Computed values

crystal; space group; system; method; remark; result
As2Ca4Ga2Te3; R-3m; -; HSE06 hybrid DFT; -; "calculated minimum direct energy gap 0.43 eV; calculated SOC-corrected band gap 0.34 eV"
Be2GaGe2N5; Cmc2_1; -; r2SCAN meta-GGA; -; magnetic moment 0.0 μ_B/atom
Zr3Hg2C2; R-3m; -; r2SCAN meta-GGA; -; "ρ_calc 9.63 g/cm³; energy above the convex hull of competing phases -23 meV atom⁻¹; cohesive energy per atom 5.49 eV/atom; electronic DOS g(EF) 0.24 per eV per atom"
Au3CaCuSi4Y3; P6_3/mmc; -; DFT (PBEsol); -; B0 96 GPa
BaS3Si; Pnma; -; r2SCAN meta-GGA; -; formation enthalpy -1.5 eV/atom
AgHgCdInSe4; I-4; -; a fit to the RPA's screening (on r²SCAN's bands); -; inverse screening length μ 1.16 Å⁻¹
Ge2O6Ti; Pbcn; F_i; the study of a defect (r²SCAN, against HSE06's band edges); -; "defect formation energy at mid-gap under the most favorable growth conditions 4.28 eV; mid-gap formation enthalpy ΔHf of the F interstitial (Δμ_F = 0 relative to the element) 1.59 eV"
Al14KTe2Th6Y2; R-3m; -; r2SCAN meta-GGA; -; V/N 25 Å³/atom
Ga14O20S; P-1; -; HSE06 hybrid DFT; -; calculated band gap 3.5 eV
AuCaInTl; Pmma; -; r2SCAN meta-GGA; -; formation enthalpy -0.5 eV/atom
N6TaZr5; C2/m; -; r2SCAN meta-GGA; -; "ρ_calc 8.47 g/cm³; energy above the convex hull of competing phases 72 meV atom⁻¹; cohesive energy per atom 7.21 eV/atom; electronic DOS g(EF) 0.35 per eV per atom"
(001) Cs5PtRbTe2 surface; Pnma; -; r²SCAN+rVV10; -; ionization potential (IP) 3.0 eV
MoS4Zn3; P-42m; -; HSE06 hybrid DFT; -; calculated band gap 1.2 eV
BCd11LiO24Zn11; P1; -; B3LYP; -; formation enthalpy -1.4 eV/atom
GaNiTa; F-43m; -; r2SCAN meta-GGA; -; formation enthalpy -0.4 eV/atom
AlGaGdLuO6; P-1; -; HSE06 hybrid DFT; without LO-TO splitting; top zone-centre optical mode 709 cm-1
(0001) AgC2O6Sc surface; P6_3/m; another cut of the same face; r2SCAN meta-GGA; may be polar; E_surf 0.8 J m⁻²
B3Hf2Hg; P-3m1; -; r2SCAN meta-GGA; -; V/N 13 Å³/atom
Bi3K3RaS8Sr; R-3m; -; G0W0 with spin-orbit coupling; -; calculated band gap 2.2 eV
ZrGa2Ge; Cmcm; -; r2SCAN meta-GGA; -; "ρ_calc 6.88 g/cm³; cohesive energy per atom 4.23 eV/atom; electronic DOS g(EF) 0.446 per eV per atom"
(102) As2CaNi2 surface; I4/mmm; non-spin-polarized; r2SCAN meta-GGA; -; E_vac − EF 4.3 eV
LiCo2Al; I4/mmm; -; r2SCAN meta-GGA; -; "largest atom-resolved magnetic moment 1.39 Bohr magnetons; volume magnetization μ0M 0.63 T; magnitude of the spin polarisation of the Fermi-level density of states 0.00 %"
AgAl3As2S2; P-4m2; -; r2SCAN meta-GGA; -; "ρ_calc 3.78 g/cm³; cohesive energy per atom 3.89 eV/atom"
(100) Au2BaO2 surface; I4_1/amd; -; r2SCAN meta-GGA; -; E_surf 0.6 J m⁻²